Computed values

- Cu3RuNi (space group Imm2, no. 44): DFT (r2SCAN) mass per unit volume 9.915 g/cc, average nearest-neighbor distance 2.504 angstrom, lattice parameter a 2.525 angstrom, unit-cell edge length b 3.639 angstrom, lattice parameter c 12.77 angstrom, mean bond length between the Ru site and its 12 nearest neighbours 2.564 angstrom
- CuPd2Zr (space group I4/mmm, no. 139), -3% (110) biaxial strain: SevenNet-l3i5 (machine-learned potential) strain-induced change in total energy 20.13 meV atom⁻¹, ⟨σ_∥⟩ (tension positive) -6.382 GPa
- Nb2S2SeTe (space group Pm, no. 6), with the lattice vectors of Ti2S2SeTe: r2SCAN+rVV10 DOS within ~0.2 eV of E_F 0.688 states/eV per atom
- CoRuMo (space group Amm2, no. 38), -0.5% (001) biaxial strain: DFT (r2SCAN) mean atomic volume 13 Å³/atom
- Cu2PtPdO4 (space group P2/m, no. 10), -2% uniaxial deformation along [001]: DFT (r2SCAN) reflectance at 589 nm 67.52 %, index of refraction n for 589 nm light 1.195, extinction coefficient at 589 nm 3.147, index of refraction n for 193 nm light 1.052, extinction coefficient at 193 nm 1.154
- SrGaTaS5 (space group C2/c): hybrid DFT (HSE06) computed E_g^dir 0.840 eV
- Ni4ZrMg2Ge (space group P4/mmm, no. 123), with the lattice vectors of Mg2ZrRh4Ge: SOGGA DOS within ~0.2 eV of E_F 0.699 states/eV per atom
- ScVCu4Ga2 (space group P4/mmm): rMS-RPBEl (remark: not the ground state) computed E_gap 0.0 eV
- PbTlBr3 (space group Pnma, no. 62): DFT (r2SCAN) hole effective mass (harmonic mean over directions) 0.753 m₀
- Sn8PtNi7 (space group P-3m1, no. 164), -2.25% uniaxial deformation along [1-100]: DFT (r2SCAN) mean atomic volume 17 Å³/atom
- monoclinic WO3 (space group P21/c): hybrid DFT (HSE06) hole effective mass (harmonic mean over directions) 1.665 m₀
- IrPtGeSi (space group Pm, no. 6), -0.75% (010) biaxial strain: DFT (r2SCAN) lattice parameter a 5.493 angstrom, unit-cell edge length b 3.631 angstrom, lattice parameter c 6.088 angstrom, mass per unit volume 13.35 g/cc, average nearest-neighbor distance 2.434 angstrom, shortest Pt–X distance (X in the first shell) 2.423 angstrom
- CuIr6Ti5 (space group Immm, no. 71): DFT (r2SCAN) DOS within ~0.4 eV of E_F 0.640 states/eV per atom
- In3AgIr2Y3 (space group P-62m, no. 189): DFT (r2SCAN) mean atomic volume 22 Å³/atom
- ReTa8 (space group I4/mmm, no. 139): DFT-PBEsol DOS within ~0.2 eV of E_F 1.034 states/eV per atom, isotropic shear modulus μ (Hill approximation) 77.32 GPa, Hill-averaged Young's modulus 208.1 GPa, elastic stiffness coefficient c11 328.5 GPa, elastic stiffness coefficient c12 168.8 GPa, elastic stiffness coefficient c13 174.1 GPa
- In3S4 (space group Cmmm, no. 65): PET-MAD-S 1.6 (machine-learned potential) lowest optical-branch frequency at the BZ center (negative for an imaginary mode) 45.95 cm^-1